Calculated properties

crystal	case	method	remark	calculated centre of gravity of the impurity band in the band gap above the top of the valence band [eV]	calculated E_min − E_VBM for the impurity band in the gap [eV]	calculated in-gap impurity band maximum above the valence band edge [eV]	electron filling of the in-gap dopant band [%]	Si contribution to the impurity band in the band gap [%]	weight on the first coordination shell of Si of the impurity band (IB) within the bandgap [%]
2H-phase MoSe₂ (P63/mmc) with 2.08% Si-for-Se substitution (dopant concentration 6.7×10²⁰ cm⁻³)	layered bulk, neutral dopants in a periodic supercell, undoped r2SCAN+rVV10 lattice parameters, without SOC	r2SCAN on r2SCAN+rVV10 geometries	not checked against measurements	0.75	0.69	0.88	0.0	22	26